Simulation summary

We ran r2SCAN on a Zn atom (neighbours O at 1.85, 1.92, 2.11 and 2.16 Å; nearest metal Ga at 2.82 Å; 2.77 Å from the defect) at an O vacancy (charge +1; the missing O was bonded to 1 Ga and 3 Zn; nearest metals Ga at 1.6 Å, Zn at 2.0 Å, Zn at 2.7 Å, Zn at 2.8 Å and Ga at 3.6 Å) in amorphous form of InGaZnO4 (remark: not checked against measurements; a learned potential made the glass; the isotropic part lacks core polarization; this form is never the stable one in HSE06) and found that its ⁶⁷Zn isotropic hf coupling is -5.2 MHz, its smallest-magnitude principal value of the ⁶⁷Zn hyperfine tensor is -4.2 MHz, its ⁶⁷Zn HFC tensor principal value of intermediate magnitude is -5.3 MHz and its zinc-67 principal hyperfine parameter A of largest magnitude is -6.0 MHz. When the reaction O-H* + SiPh(OMe)3 → O-Si(OMe)3* + C6H6 (first ligand exchange) on amorphous SiO2 with 4.1×10¹⁴ OH/cm² (1.45 nm² cell) is calculated with r2SCAN+rVV10 (remark: one patch of a glass that a learned potential made), the TS distance between the H and C atoms that become bonded is 1.14 Å, the TS distance between the Si and O atoms that become bonded is 2.40 Å, the R(O-H) in the transition-state geometry, bond broken is 1.70 Å, the R(Si-C) in the transition-state geometry, bond broken is 2.03 Å and the minimum possible magnitude of the imaginary frequency at the saddle point is 136 cm^-1.